DFT results

With PBEsol, we obtain for Na3In2GaO6 [P-31m] a min. optical phonon freq. at Γ (imag. as negative) of 80.26 cm^-1, a ⟨ε∞⟩ of 3.835, an orientationally averaged refractive index in the long-wavelength limit of 1.958 and an extraordinary minus ordinary refractive index of -0.227.

Calculations on Ga3Al2N3P2 [R3m] with PBEsol yield a min. optical phonon freq. at Γ (imag. as negative) of 61.40 cm^-1.